crystal; symmetry; method; average volume per atom [Å³ per atom]
BaBi₂O₆; P3̄1m; PBEsol+D3(BJ); 17.3